Calculated properties

Within r2SCAN+U, F12Fe3Li2Ni (Cmm2) is found to have a density ρ of 3.91 g cm⁻³ and an E_hull (compound itself excluded from the hull) of 0 meV per atom.
BaCsFPo (P4/nmm) was studied in r²SCAN, where its density ρ equals 5.77 g cm⁻³, its E_hull (compound itself excluded from the hull) equals 194 meV per atom and its atomization energy per atom equals 3.71 eV/atom.
Within r2SCAN+D4, IrLi3Te6 (R-3m) is found to have a density ρ of 6.18 g cm⁻³, an E_hull (compound itself excluded from the hull) of 141 meV per atom and a total density of states (TDOS) at EF of 0.10 per eV per atom.
Within r²SCAN, Ge4Ir (P3_121) is found to have a density ρ of 9.16 g cm⁻³, an E_hull (compound itself excluded from the hull) of 38 meV per atom, an atomization energy per atom of 4.65 eV/atom and a total density of states (TDOS) at EF of 0.23 per eV per atom.
AsFeTi (F-43m) was studied in r²SCAN, where its density ρ equals 6.47 g cm⁻³, its E_hull (compound itself excluded from the hull) equals 198 meV per atom, its atomization energy per atom equals 4.58 eV/atom and its total density of states (TDOS) at EF equals 0.36 per eV per atom.
GeNa2Sn (P1) was studied in r²SCAN, where its density ρ equals 3.77 g cm⁻³, its atomization energy per atom equals 2.49 eV/atom and its total density of states (TDOS) at EF equals 0.03 per eV per atom.
As2TiV5 (P-4m2) was studied in PBEsol, where its density ρ equals 7.15 g cm⁻³ and its total density of states (TDOS) at EF equals 1.15 per eV per atom.
CsO3Pa (P6_3/mmc) was studied in r²SCAN, where its density ρ equals 6.77 g cm⁻³, its E_hull (compound itself excluded from the hull) equals 67 meV per atom and its atomization energy per atom equals 6.35 eV/atom.
Within rev-vdW-DF2, Ti2PTe2 (P-3m1) is found to have a density ρ of 5.77 g cm⁻³, an E_hull (compound itself excluded from the hull) of -16 meV per atom and a total density of states (TDOS) at EF of 0.48 per eV per atom.
Within r²SCAN, RbAuS (Cmcm) is found to have a density ρ of 5.75 g cm⁻³, an E_hull (compound itself excluded from the hull) of -27 meV per atom and an atomization energy per atom of 3.26 eV/atom.
Within r2SCAN+rVV10, AcCl4Cu (P4/nbm) is found to have a density ρ of 4.79 g cm⁻³, an E_hull (compound itself excluded from the hull) of 65 meV per atom and an atomization energy per atom of 4.32 eV/atom.
Within r2SCAN+U+rVV10, MnPO4 (manganic phosphate) (C2/c) is found to have a density ρ of 3.41 g cm⁻³ and an E_hull (compound itself excluded from the hull) of 48 meV per atom. As measured, MnPO4 (purpurite, Pnma) has a density of 3.4 g/cm³.
NiTiZr (Cmcm) was studied in r²SCAN, where its density ρ equals 6.66 g cm⁻³, its atomization energy per atom equals 5.31 eV/atom and its total density of states (TDOS) at EF equals 0.83 per eV per atom.
Within r²SCAN, AcAsMnO (P4/nmm) is found to have a density ρ of 7.49 g cm⁻³, an E_hull (compound itself excluded from the hull) of -219 meV per atom and an atomization energy per atom of 5.30 eV/atom.
Na3TlO2 (Pnma) was studied in r²SCAN, where its density ρ equals 4.97 g cm⁻³, its E_hull (compound itself excluded from the hull) equals -31 meV per atom and its atomization energy per atom equals 3.08 eV/atom.
CrCu2F9 (C2/c) was studied in r2SCAN+U, where its density ρ equals 4.39 g cm⁻³ and its E_hull (compound itself excluded from the hull) equals 0 meV per atom.
Within r²SCAN, AuI4KO12 (P1) is found to have a density ρ of 5.20 g cm⁻³, an E_hull (compound itself excluded from the hull) of -8 meV per atom and an atomization energy per atom of 2.87 eV/atom.
CrB-type strontium monogermanide was studied in r²SCAN, where its density ρ equals 4.62 g cm⁻³, its atomization energy per atom equals 3.56 eV/atom and its total density of states (TDOS) at EF equals 0.26 per eV per atom.
Within r²SCAN, CuF4OTl4 (P4/nmm) is found to have a density ρ of 8.22 g cm⁻³, an E_hull (compound itself excluded from the hull) of 55 meV per atom, an atomization energy per atom of 3.46 eV/atom and a total density of states (TDOS) at EF of 0.09 per eV per atom.
LiMgO4V (Cmcm) was studied in r²SCAN, where its density ρ equals 3.24 g cm⁻³ and its atomization energy per atom equals 5.50 eV/atom.
tetragonal Ge3Nb5 was studied in r²SCAN, where its density ρ equals 8.50 g cm⁻³, its E_hull (compound itself excluded from the hull) equals 13 meV per atom, its atomization energy per atom equals 6.02 eV/atom and its total density of states (TDOS) at EF equals 0.45 per eV per atom. Experiment gives it a density of 8.55 g/cm³ (W5Si3 type, X-ray density).
Within r2SCAN+U, VOF2 (Cc) is found to have a density ρ of 3.46 g cm⁻³ and an E_hull (compound itself excluded from the hull) of 15 meV per atom. When VOF2 (phase not stated) is measured, the density is 3.396 g/cm³ (293 K, pycnometry).
O4SiSn2 (C2/c) was studied in r2SCAN+U, where its density ρ equals 4.09 g cm⁻³ and its E_hull (compound itself excluded from the hull) equals 54 meV per atom.
Within r2SCAN+rVV10, Ba2BiIO3 (C2/m) is found to have a density ρ of 5.90 g cm⁻³ and an atomization energy per atom of 4.60 eV/atom.